LiNaPb$_{2}$Cl$_{6}$ (space group #146), ordered, space group R3, 38% unlike pairs / r2SCAN meta-GGA / crystallographic density D$_{x}$ 4.072 g/cc / average nearest-neighbor distance 2.705 angstrom / unit cell dimension a 7.097 angstrom / cell length c 36.86 angstrom
BaPbZr2O6 (space group Pmm2) / r2SCAN meta-GGA / crystallographic density D$_{x}$ 6.990 g/cc / average nearest-neighbor distance 2.191 angstrom / unit cell dimension a 4.189 angstrom / b 8.370 angstrom / cell length c 4.221 angstrom / mean Zr-site bond distance (CN = 6) 2.107 angstrom
La$_{3}$Pd$_{2}$O$_{7}$ (space group #139) / r2SCAN meta-GGA / crystallographic density D$_{x}$ 7.433 g/cc / average nearest-neighbor distance 2.158 angstrom / unit cell dimension a 4.013 angstrom / cell length c 20.58 angstrom / mean Pd-site bond distance (CN = 6) 2.068 angstrom
Nb$_{4}$Zn (space group #69) / r2SCAN meta-GGA / crystallographic density D$_{x}$ 8.393 g/cc / average nearest-neighbor distance 2.769 angstrom / unit cell dimension a 3.398 angstrom / b 4.372 angstrom / cell length c 23.28 angstrom / mean Zn-site bond distance (CN = 14) 2.967 angstrom